First-principles data

DFT (r2SCAN) run on GaAs (F-43m), S on As's site at the perfect screw dislocation, Burgers vector 1/2⟨110⟩, line along ⟨110⟩, core structure: glide set, reconstructed with a double period, one defect per 16.0 Å of line (remark: this method missed its lab check in Si) finished: defect–dislocation binding energy at midgap E_F, q = -1 at the core and q = +1 in the bulk, positive for attraction = 0.70 eV, E_b to the dislocation (q = +1, E_b > 0 attractive) = 0.54 eV
HSE06 on r²SCAN geometries run on Si (Fd-3m), Bi on Si's site at the 90° Shockley partial, Burgers vector 1/6⟨112⟩, line along ⟨110⟩, glide plane (111), core structure: glide set, with the double-period reconstruction, one defect per 15.4 Å of line (remark: the same calculation in r2SCAN missed its lab check) finished: E_b to the dislocation (q = +1, E_b > 0 attractive) = 0.46 eV